Computed values

| crystal | symmetry | system | theory | remark | result |
|---|---|---|---|---|---|
| Cu (copper) | Fm-3m | randomly placed W atoms on Cu sites, c = 5.8/100 per lattice site | PBEsol | - | root-mean-square displacement of atoms from their ideal lattice positions 0.05 Å; largest principal lattice strain in any cell vs. the perfect crystal at the same volume (±2 points) 0.3 % |
| VSi2 (vanadium disilicide) | P6222 | antisite disorder, long-range order parameter S = 0.50 (S = 1 fully ordered, S = 0 fully random), ferromagnetic starting moments | PBEsol | the lattice partly rebuilt itself on relaxing; a cell changed shape, which a film might not allow | root-mean-square displacement of atoms from their ideal lattice positions 0.43 Å; largest principal lattice strain in any cell vs. the perfect crystal at the same volume (±2 points) 4.1 % |
| Al (aluminum) | Fm-3m | randomly placed Zn atoms on Al sites, c = 12.0/100 per lattice site | PBEsol | - | root-mean-square displacement of atoms from their ideal lattice positions 0.02 Å; largest principal lattice strain in any cell vs. the perfect crystal at the same volume (±2 points) 0.9 % |
| Ta (tantalum) | Im-3m | randomly placed W atoms on Ta sites, c = 12.0/100 per lattice site | PBEsol | - | root-mean-square displacement of atoms from their ideal lattice positions 0.04 Å; largest principal lattice strain in any cell vs. the perfect crystal at the same volume (±2 points) 0.3 % |
| Al3Sc (scandium trialuminide) | Pm-3m | randomly placed interstitial F atoms, c = 5.8/100 per lattice site | PBEsol | the interstitials may not be on their most stable site | root-mean-square displacement of atoms from their ideal lattice positions 0.14 Å; largest principal lattice strain in any cell vs. the perfect crystal at the same volume (±2 points) 0.2 %; average interstitial–Al coordination number 2.1; average interstitial–Sc coordination number 0.5 |
| NiSi2 (nickel disilicide) | Fm-3m | randomly placed Cl atoms on Si sites, 2.9 defects per 100 lattice sites, i.e. 4% of the Si sublattice | PBEsol | many defects may have changed form on relaxing | root-mean-square displacement of atoms from their ideal lattice positions 0.19 Å; largest principal lattice strain in any cell vs. the perfect crystal at the same volume (±2 points) 0.8 % |
| Pt2Al3 | P-3m1 | antisite disorder, long-range order parameter 0.00, where 1 is ordered and 0 random | PBEsol | the lattice partly rebuilt itself on relaxing; a cell changed shape, which a film might not allow; not fully relaxed | root-mean-square displacement of atoms from their ideal lattice positions 1.14 Å; largest principal lattice strain in any cell vs. the perfect crystal at the same volume (±2 points) 4.0 % |
| Ru (ruthenium) | P63/mmc | randomly placed Ni atoms on Ru sites, c = 3.1/100 per lattice site | PBEsol | - | root-mean-square displacement of atoms from their ideal lattice positions 0.01 Å; largest principal lattice strain in any cell vs. the perfect crystal at the same volume (±2 points) 0.1 % |
| NiSi (nickel monosilicide) | Pnma | randomly placed Rh atoms on Ni sites, 3.1 defects per 100 lattice sites, i.e. 6% of the Ni sublattice | PBEsol | - | root-mean-square displacement of atoms from their ideal lattice positions 0.03 Å; largest principal lattice strain in any cell vs. the perfect crystal at the same volume (±2 points) 1.2 % |
| Al3Ti (titanium trialuminide) | I4/mmm | antisite disorder, D0₂₂, long-range order parameter S = 0.75 (S = 1 fully ordered, S = 0 random), ferromagnetic starting moments | PBEsol | relaxed without spin | root-mean-square displacement of atoms from their ideal lattice positions 0.06 Å; largest principal lattice strain in any cell vs. the perfect crystal at the same volume (±2 points) 2.8 % |
| CuAl2 (copper dialuminide) | I4/mcm | randomly placed Mo atoms on Al sites, 2.9 defects per 100 lattice sites, i.e. 4% of the Al sublattice | PBEsol | - | root-mean-square displacement of atoms from their ideal lattice positions 0.12 Å; largest principal lattice strain in any cell vs. the perfect crystal at the same volume (±2 points) 0.9 % |
| Ni2Al3 | P-3m1 | randomly placed interstitial O atoms, 6.0 per 100 lattice sites, begun near sites of Ni, with those atoms pushed between the sites instead | PBEsol | not fully relaxed | root-mean-square displacement of atoms from their ideal lattice positions 0.74 Å; largest principal lattice strain in any cell vs. the perfect crystal at the same volume (±2 points) 0.8 %; average interstitial–Al coordination number 3.7 |